PBE0-D3(BJ)/SMD//B3LYP-D4 run on reaction of the F⁻ anion with Zr(OH)3–OZr(OH)3 (model compound for ZrO2) that cleaves the Zr–O linkage in water, 3 further explicit waters, etchant at 1 mol/L, an alternative to the lowest path found, a path on which the metal first binds the new group (remark: this method missed its lab check; the metal has fewer neighbors than in many solids, so may react far more easily than its film; the metal may hold too few waters; ωB97M-V's barriers on metals are below measured ones; forms with a further bridge, which can be much lower, were left out) finished: activation free energy at 25 °C (largest rise from the reactants or any earlier minimum) = 47.0 kJ mol⁻¹